Computed values

1. δ-MoN in P63mc, P63mc before relaxation: GGA-PBE DOS within ~0.4 eV of EF 0.400 states/eV per atom
2. Zn2AgBiO4 in Pmc21: GGA-PBEsol DOS within ~0.4 eV of EF 0.308 states/eV per atom
3. TiMo3Se4Te4 in P3m1, biaxially strained by -2% in the (0001) plane: SCAN DOS within ~0.4 eV of EF 0.307 states/eV per atom
4. NbWTi2O8 in Cm, (001) plane strained biaxially by +1%, remaining dimensions unchanged: r²SCAN DOS within ~0.4 eV of EF 0.158 states/eV per atom, strain energy 3.625 meV per atom, ⟨σ∥⟩ (tension positive) 4.561 GPa